First-principles data

Compound	Space group	System	Theory	Remark	ΔE_sub [eV]
CMg2OSc6	Fm-3m, cubic	Cd-on-Mg substitution, 1/6 substitution	LDA	doubtful: it includes the strain energy of another functional's geometry	-1.10